## single W adatom on C11b WSi2(110) with mixed Si/W termination, ideal cut
RPBE results
remark: the same calculation in r2SCAN missed its lab check on pure metals' adatoms; its lowest form is W on Si's site plus Si adatom; this ideal face wouldn't be stable in equilibrium; may not be converged with the cell's size
Q∥ (E_f + Em) for diffusion parallel to [-110], stoichiometric crystal at 300 °C: 3.69 eV
Ea of diffusion ⊥ [-110], formation energy included, stoichiometric crystal at 300 °C: 3.64 eV